Compound  System  Theory  Remark  Result
otherwise H-covered Si(110)  reaction GeCl4(g) → GeCl3* + Cl* (dissociative adsorption) at two bonded surface atoms (bare Si and bare Si), 1.25 nm² cell  RPBE//r2SCAN+rVV10  not checked against measurements  adsorption energy before reaction (negative if bound) 0.23 eV; reaction energy (from the separated reactants to the product) -1.75 eV
α-cristobalite SiO2(101) with 4.9 single Si-OH groups per nm²  reaction O-MoCl4* + AlEt3 → O-MoEtCl3* + AlEt2Cl (ligand swap with a co-reactant; following O-H* + MoCl5 → O-MoCl4* + HCl; the grafted Mo is bonded to one O of the surface), 1.63 nm² cell  rev-vdW-DF2//r2SCAN+rVV10  not checked against measurements; its electronic state is in doubt  adsorption energy before reaction (negative if bound) -1.01 eV